DFT (PBEsol) run on orthorhombic K2CuAuO4 (space group Amm2) (remark: without LO-TO splitting) finished: highest phonon wavenumber at q = 0 (without LO–TO splitting) = 633 cm⁻¹
HSE06 hybrid DFT run on monoclinic Cu2Ga2Se3S (space group C2), under an applied pressure of 2 GPa (remark: without LO-TO splitting) finished: highest phonon wavenumber at q = 0 (without LO–TO splitting) = 348 cm⁻¹
MACE-MPA-0 (machine-learned potential) run on tetragonal Li2GaBTe4 (space group I-4) (remark: without LO-TO splitting) finished: highest phonon wavenumber at q = 0 (without LO–TO splitting) = 458 cm⁻¹
DFT (PBEsol) run on trigonal Ni2Ga2Al (space group P-3m1), biaxially strained by -1% in the (0001) plane (remark: without LO-TO splitting) finished: highest phonon wavenumber at q = 0 (without LO–TO splitting) = 376 cm⁻¹